First-principles data

Within r²SCAN, an In atom (bonded to 5 O; to 4 O without the defect; 3.87 Å from the defect) at interstitial H (charge -1; as a hydroxyl; nearest metals Zn at 2.5 Å, In at 2.5 Å, In at 2.6 Å, Zn at 2.6 Å and In at 3.6 Å) in a-InGaZnO₄ (low density, 5.24 g/cc) (remark: such values missed their lab check, which had only other elements; a learned potential made the glass; metals trap two of the electrons, and in HSE06 such forms are almost never as stable as charge +1; includes a lasting rearrangement of the glass) is found to have a quadrupole coupling C_Q of ¹¹⁵In of -176 MHz and a field-gradient asymmetry η of 0.84.